First-principles data

compound; symmetry; theory; avg. NN distance at the Ag site (4 neighbors) [angstrom]
AgGaSeTe; Cm; rev-vdW-DF2; 2.766